{"formula": "CoIr5Ga6", "sg": "Cmmm, #65", "xc": "r2SCAN", "field gradient Vzz (Co) [×10²¹ V/m²]": -0.58, "field gradient's asymmetry (Co)": 0.83, "quadrupole coupling size (Co) [MHz]": 5.89, "highest NQR line (Co) [MHz]": 1.17}